Computed values

When orthorhombic Nb₅ZrN₆ (space group #65) (at 3 GPa) is calculated with optB88-vdW, the theoretical energy band gap is 0.00 eV. We ran BLYP on a two-dimensional (2D) nanosheet of BiTeI (+2% biaxial strain in its plane) and found that its frequency of the lowest Γ-point optical mode (negative values denote imaginary frequencies) is 51.48 cm-1. When Na3V6N11 (space group P4bm) (-2% uniaxial strain along [100]) is calculated with DFT-PBEsol, the effective mass of electrons is 1.53 m_e. We ran DFT-r2SCAN on tetragonal PbAl₂SrO₆ (space group #123) and found that its crystallographic density D_x is 6.881 g/cm3, its mean nearest-neighbor separation is 2.034 Å, its cell length a is 3.788 Å, its lattice parameter c is 7.479 Å and its ⟨d⟩ from the Pb site to its 12 NNs is 2.632 Å.